{"compound": "Pb₂Se₃ (11-21)", "space_group": "P-3m1", "method": "r²SCAN+rVV10", "γ_surf [J/m^2]": 0.29}